DFT results

| formula | system | functional | B-N Wiberg bond order (bond to the leaving group) | intrinsic atomic orbital charge on the central B [e] | intrinsic atomic orbital charge on the leaving N [e] |
|---|---|---|---|---|---|
| second transition state in the aqueous cleavage of the B-N bond of B(NH2)2-NHB(NH2)2 (a cluster model of boron nitride) by HF | 3 further explicit waters, etchant at 1 mol/L, associative path; at this point: H transfer | ωB97M-V/SMD//B3LYP-D4 | 0.74 | 0.86 | -0.79 |